First-principles data

an isolated W adatom at the B-type step (triangular microfacet) on Ir(111) was studied in r2SCAN+rVV10 (remark: this method missed its lab check on barriers; the search for paths was incomplete; the adatom is metastable, as it's lower once it enters or rearranges the surface; a saddle lies slightly off the traced path; the program warned about an electronic state), where its hopping activation energy along the base of the step equals 1.037 eV. Within RPBE, a single Pt adatom at a close-packed step of V(110) (remark: the same calculation in r2SCAN+rVV10 missed its lab check on barriers) is found to have a hopping activation energy along the base of the step of 0.421 eV, an excess energy of the hop-down transition state over the terrace-hop transition state of 0.875 eV and an additional step-edge barrier for exchange descent, taken as descent saddle energy minus terrace saddle energy of 0.073 eV. Within RPBE, a lone Zr adatom at a square-microfaceted A step on Ti(0001) (remark: the same calculation in r2SCAN+rVV10 missed its lab check on barriers) is found to have a hopping activation energy along the base of the step of 0.401 eV, a descent saddle-point energy for the hop mechanism, relative to the upper-edge adsorption site of 1.395 eV and an Ea for step descent by exchange (initial state at the upper step edge) of 0.564 eV. Within r2SCAN+rVV10, a single Ni adatom at a close-packed step of Ta(110) (remark: this method missed its lab check on barriers; the slab's magnetism may be an artefact) is found to have a hopping activation energy along the base of the step of 0.512 eV. Within RPBE, a single Nb adatom at a close-packed step of Al(100) (remark: the same calculation in r2SCAN+rVV10 missed its lab check on barriers; the adatom is metastable, as it's lower once it enters or rearranges the surface; it may sink or react before it hops; functionals disagree on its spin) is found to have a hopping activation energy along the base of the step of 0.227 eV, a descent saddle-point energy for the hop mechanism, relative to the upper-edge adsorption site of 1.672 eV and an Ea for step descent by exchange (initial state at the upper step edge) of 0.034 eV.